DFT results

At the r²SCAN+rVV10 level, GaMe3 adsorbed on bare tetragonal W2N(001), of the β-Mo2N type (molecular adsorption, coverage 0.68 nm⁻²) (remark: the surface is metastable, as it has a lower form; at best metastable, as a reacted form is lower in r2SCAN+rVV10) shows a shortest bond length between an Ga atom of the adsorbate and an W atom of the surface of 2.81 Å, a shortest bond length between an C atom of the adsorbate and an W atom of the surface of 2.56 Å, a shortest bond length between an H atom of the adsorbate and an W atom of the surface of 2.15 Å, a shortest bond length between an Ga atom of the adsorbate and an N atom of the surface of 2.04 Å, a largest change in gallium-carbon bond length on adsorption of 0.094 Å and a largest change in carbon-hydrogen bond length on adsorption of 0.022 Å.